First-principles data

[DFT (PBEsol)] Co8Sn (space group #139): ρ(300 K) = 6 micro-ohm cm